Simulation summary

r2SCAN+rVV10 run on Ag1 Au1 Sn4 in C2/m, monoclinic, Ga at the Sn position (Ga(Sn)), 1 in every 16 substituted finished: electronic DOS in a window of about ±0.4 eV centered on the Fermi energy = 0.382 states/eV per atom
rVV10 run on CuAsO2 in P-1, sheet, 3 layers finished: directionally averaged hole effective mass (harmonic mean) = 1.068 m₀
HSE06 run on Ga1 Ge2 Mg1 Sr1 (100) surface in I-4m2, tetragonal, film 8.6 angstroms in thickness finished: electron work function = 3.54 eV
PET-MAD-S 1.6 (machine-learned potential) run on InGa4As2Sb3 in R3m (remark: without LO-TO splitting) finished: highest optical phonon frequency at Γ = 260 cm⁻¹
HSE06 run on SrIr2In2 in I4/mmm, (100) surface, 4.5 Å film (remark: doubtful: it includes the strain energy of another functional's geometry) finished: surface energy γ = 1.03 J/m2
MACE-MPA-0 (machine-learned potential) run on Rh2 Si1 Ti1 in I4/mmm, tetragonal finished: formation energy from the elements = -0.88 eV atom⁻¹
PBEsol run on FeSi-type RuGe, Sn at the Ru position (Sn(Ru)), 1 in every 16 substituted (remark: doubtful) finished: substitutional energy = 2.27 eV
r²SCAN run on V2W7 in P-3m1, (10-10) surface, 15.2 Å film finished: mean nearest-neighbour distance = 2.624 angstrom, distance between the top and bottom atomic planes of the slab = 13.76 angstrom, closest atom–atom distance = 2.451 angstrom
HSE06 run on Hf4 Ru5 Y1 in P4/mmm, tetragonal finished: electronic DOS in a window of about ±0.2 eV centered on the Fermi energy = 0.178 states/eV per atom
HSE06 run on tetragonal Mg2CoH5 finished: computed widest DOS gap near the Fermi level E_F = 1.314 eV, computed energy gap between occupied and unoccupied states = 1.314 eV [observed: band gap 2.0 eV (empty Mg p-states to valence band edge, X-ray absorption and emission)]
PET-OMat-S (machine-learned potential) run on FeCo3Pt in P21/m, (010) surface, 5.4 Å film finished: surface energy γ = 2.32 J/m2
r2SCAN+rVV10 run on Co1 Pd1 V2 in P4/mmm, tetragonal finished: electronic DOS in a window of about ±0.2 eV centered on the Fermi energy = 0.993 states/eV per atom, mean Fermi velocity ⟨v_F⟩ = 3.464 10⁵ m/s
HSE06 run on Pd7SnGe2 in I4/mmm, (100) surface, 6.0 Å film finished: computed bandgap energy = 0.00 eV
PBEsol run on Au3 Ba4 Zn1 in Pmm2, orthorhombic finished: electronic DOS in a window of about ±0.4 eV centered on the Fermi energy = 0.736 states/eV per atom
HSE06 run on Al2 Co1 Ru2 in I4/mmm, tetragonal (remark: doubtful: it includes the strain energy of another functional's geometry) finished: formation energy from the elements = -0.51 eV atom⁻¹
PBEsol run on Cu1 Ti5 in Cmmm, orthorhombic, Li at the Cu position (Li(Cu)), 1 in every 6 substituted finished: substitutional energy = 1.18 eV